DFT results

When an interstitial boron atom paired with a substitutional sulfur atom on the copper site in copper (space group Fm-3m) (supercell of 108 sites, pair distance 4.05 Å, 1 shared host neighbour, B with 6 neighbouring Cu) is calculated with r²SCAN, the relaxation volume difference ΔΩ_rel (pair minus sum of isolated defects) is 0.0 Å^3, the largest displacement among the host lattice atoms is 0.24 Å, the partial charge on boron from Bader analysis is -0.25 e, the shortest B-Cu interatomic distance is 1.94 Å, the partial charge on sulfur from Bader analysis is -0.76 e and the shortest S-Cu interatomic distance is 2.44 Å.